mono-H-terminated Si(111), one H per top-layer Si, etch step (*Si)SiH(OH)2 + H2O(g) → *SiH + SiH(OH)3(g) (H2O breaking the last Si-Si back bond), simulation cell with a 1.15 nm² cross-section parallel to the surface
functional: rev-vdW-DF2//r²SCAN+rVV10
remark: r2SCAN+rVV10 missed its lab check on barriers
forward activation barrier starting from the adsorbed reactant: 1.29 eV
energy of the TS referenced to the separated reactants: 0.89 eV
reverse activation energy from the adsorbed products: 1.90 eV